We ran r²SCAN on CrRu₅ [Cm] and found that its Debye temperature from elastic constants is 565.1 K.